DFT results

YSnSbO6 (P312) by HSE06 -> calculated energy band gap 5.06 eV
CaICl (calcium chloride iodide) (P2_13) by G0W0 with spin-orbit coupling -> calculated energy band gap 6.51 eV
PbZn(SCN)4 (C2) by DD-r²SCANH with spin-orbit coupling -> calculated energy band gap 4.72 eV
Li2MoO3S (Pmn2_1) by HSE06 -> calculated energy band gap 3.80 eV
Mg2SbI (R-3m) by r²SCAN+rVV10 -> calculated energy band gap 0.27 eV
InAlS2 (I4/mcm) by rev-vdW-DF2 -> calculated energy band gap 0.00 eV
BaZnAsP (Imm2) by r²SCAN+rVV10 -> calculated energy band gap 0.00 eV
TaNbSe2Br2 (Pmn21) by optB86b-vdW -> calculated energy band gap 0.65 eV
Sn3Te2Br2 (R-3m) by HSE06 -> calculated energy band gap 0.99 eV
CrNbN2 (P63/mmc) by r2SCAN -> calculated energy band gap 0.00 eV
BiI2Br (C2/m) by HSE06 -> calculated energy band gap 2.40 eV
Tl3ScF6 (R-3) by r2SCAN -> calculated energy band gap 4.20 eV
Ag2MgSnS4 (P2/m) by r²SCAN+rVV10 -> calculated energy band gap 0.00 eV
BaHfS3 (barium hafnium sulfide) (I4/mcm) by HSE06 -> calculated energy band gap 2.08 eV
Cs3GaWO6 (P1) by HSE06 -> calculated energy band gap 4.99 eV
CaMgTe2 (R-3m) by HSE06 -> calculated energy band gap 2.39 eV